Calculated properties

film of Pt<sub>2</sub>Si<sub>3</sub>(0001) [P6<sub>3</sub>/mmc] on MoTe<sub>2</sub>(001) [P2<sub>1</sub>/m] / r2SCAN+rVV10 / W<sub>sep</sub>: 0.91 J/m2 / shortest distance across the interface: 2.67 angstrom / contact potential difference: -0.13 eV
Cd(0001) on ZrO2(110) (polar orthorhombic hafnia structure) / r2SCAN+rVV10 / interface distance d<sub>int</sub>: 2.59 angstrom
In<sub>0.5</sub>Al<sub>0.25</sub>Ga<sub>0.25</sub>As/In<sub>0.5</sub>Al<sub>0.0625</sub>Ga<sub>0.4375</sub>As heterostructure, pseudomorphic on InP(001) / HSE06 + SOC / ΔE<sub>c</sub> (In<sub>0.5</sub>Al<sub>0.0625</sub>Ga<sub>0.4375</sub>As relative to In<sub>0.5</sub>Al<sub>0.25</sub>Ga<sub>0.25</sub>As): -0.175 eV / ΔE<sub>v</sub> (In<sub>0.5</sub>Al<sub>0.25</sub>Ga<sub>0.25</sub>As relative to In<sub>0.5</sub>Al<sub>0.0625</sub>Ga<sub>0.4375</sub>As): -0.096 eV / calculated E<sub>g</sub>(In<sub>0.5</sub>Al<sub>0.25</sub>Ga<sub>0.25</sub>As): 1.013 eV / calculated E<sub>g</sub>(In<sub>0.5</sub>Al<sub>0.0625</sub>Ga<sub>0.4375</sub>As): 0.742 eV
I4/mmm Tb2O2Te(102) on P4/nmm SnO(001) / r2SCAN+rVV10 with HSE06 band edges (remark: 4f levels left out) / ΔE<sub>v</sub> (Tb<sub>2</sub>O<sub>2</sub>Te relative to SnO): -0.01 eV / ΔE<sub>c</sub> (Tb<sub>2</sub>O<sub>2</sub>Te relative to SnO): 1.51 eV
Nb(110)/CuAlO<sub>2</sub>(01−12) interface / r2SCAN+rVV10 / interface distance d<sub>int</sub>: 1.85 angstrom
film of YH<sub>2</sub>(111) [Fm-3m] on La(0001) [P6<sub>3</sub>/mmc] / r2SCAN+rVV10 / shortest distance across the interface: 2.45 angstrom / contact potential difference: -0.55 eV
Sb(0001) on ZnO(11−20) (wurtzite structure) / r2SCAN+rVV10 / interface distance d<sub>int</sub>: 2.34 angstrom
GaAsSb (Sb fraction 0.375)/Al<sub>0.25</sub>Ga<sub>0.75</sub>As<sub>0.5</sub>Sb<sub>0.5</sub> heterostructure, pseudomorphic on InP(001) / HSE06 + SOC / ΔE<sub>c</sub> (Al<sub>0.25</sub>Ga<sub>0.75</sub>As<sub>0.5</sub>Sb<sub>0.5</sub> relative to GaAs<sub>0.625</sub>Sb<sub>0.375</sub>): 0.319 eV / ΔE<sub>v</sub> (GaAs<sub>0.625</sub>Sb<sub>0.375</sub> relative to Al<sub>0.25</sub>Ga<sub>0.75</sub>As<sub>0.5</sub>Sb<sub>0.5</sub>): 0.103 eV / calculated E<sub>g</sub>(GaAs<sub>0.625</sub>Sb<sub>0.375</sub>): 0.637 eV / calculated E<sub>g</sub>(Al<sub>0.25</sub>Ga<sub>0.75</sub>As<sub>0.5</sub>Sb<sub>0.5</sub>): 1.060 eV
film of Mg<sub>3</sub>Sb<sub>2</sub>(10-11) [P-3m1] on ScNiBi(100) [F-43m] / r2SCAN+rVV10 / W<sub>sep</sub>: 1.34 J/m2 / shortest distance across the interface: 2.45 angstrom / potential step due to the interface dipole: -0.54 eV
film of ZnSnAs<sub>2</sub>(110) [I-42d] on InGaP<sub>2</sub>(100) [P-4m2] [zincblende (110)] / r2SCAN+rVV10 / W<sub>sep</sub>: 1.74 J/m2 / minimum film–substrate interatomic distance: 2.32 angstrom / interface dipole barrier: -0.21 eV
SiGe(001) with a Ta<sub>2</sub>Ni overlayer / r²SCAN / energy per unit interface area: 0.16 J/m2
film of Pd<sub>13</sub>Te<sub>3</sub>(100) [Fd-3m] on NaMgAs(001) [P4/nmm] / r2SCAN+rVV10 / shortest distance across the interface: 2.44 angstrom / potential step due to the interface dipole: 2.59 eV
ZnO(10-10) with a ScB<sub>2</sub> overlayer / r²SCAN / energy per unit interface area: -3.31 J/m2
film of Nb(110) [Im-3m] on 4H SiC(10-10) / r2SCAN+rVV10 (remark: this method failed a lab check: work of separation) / W<sub>sep</sub>: 3.92 J/m2
CoAl(110)/MgF<sub>2</sub>(100) interface / r2SCAN+rVV10 (remark: this method failed a lab check: a work of adhesion's change between two substrates) / W<sub>sep</sub>: 0.34 J/m2 / adhesion work (no more than twice the surface energy of the metal): 0.34 J/m2 / Young's contact angle: 151 °
film of CuGaO<sub>2</sub>(01-12) [R-3m] on MgO(100) [Fm-3m] / r2SCAN+rVV10 / W<sub>sep</sub>: 1.54 J/m2 / shortest distance across the interface: 1.98 angstrom / potential step due to the interface dipole: 1.78 eV
P63/mmc AgCoO2(0001) on Cm ScAl3N4(010) [wurtzite (11-20)] / r2SCAN+rVV10 / W<sub>sep</sub>: 2.05 J/m2 / shortest distance across the interface: 2.06 angstrom / potential step due to the interface dipole: 1.26 eV
R-3m Ba3As2O8(0001) on Fm-3m ZrO2(111) / r2SCAN+rVV10 with HSE06 band edges / ΔE<sub>v</sub> (Ba<sub>3</sub>As<sub>2</sub>O<sub>8</sub> relative to ZrO<sub>2</sub>): 2.15 eV / ΔE<sub>c</sub> (Ba<sub>3</sub>As<sub>2</sub>O<sub>8</sub> relative to ZrO<sub>2</sub>): 3.42 eV
AlN(0001) with a TaRu overlayer / r2SCAN with HSE06 band edges (remark: this method failed its lab check) / φ<sub>Bn</sub>: 2.78 eV / φ<sub>Bp</sub>: 2.82 eV
AlN(000-1) with a LuSi overlayer / r2SCAN with HSE06 band edges (remark: this method failed its lab check) / φ<sub>Bn</sub>: 2.53 eV / φ<sub>Bp</sub>: 3.08 eV
Ru<sub>7</sub>B<sub>3</sub>(11-20) [P6<sub>3</sub>mc]/BeO(11-20) [P6<sub>3</sub>mc] stack / r2SCAN+rVV10 with HSE06 band edges (remark: this method failed a lab check: a barrier's change between two metals on one substrate) / φ<sub>Bn</sub>: 4.82 eV / φ<sub>Bp</sub>: 4.77 eV
TaN(100) [Fm-3m]/HfPdSn(100) [F-43m] stack / r2SCAN+rVV10 with HSE06 band edges (remark: this method failed a lab check: a barrier's change between two metals on one substrate) / φ<sub>Bn</sub>: 0.14 eV / φ<sub>Bp</sub>: 0.44 eV
BeSe(110) [F-43m] with a CuCl(110) [F-43m] overlayer / HSE06 (remark: this method missed its lab check) / ΔE<sub>v</sub> (CuCl relative to BeSe): -0.02 eV / ΔE<sub>c</sub> (CuCl relative to BeSe): -0.99 eV
V on Cd2SeTe(001) / r²SCAN / energy per unit interface area: 0.17 J/m2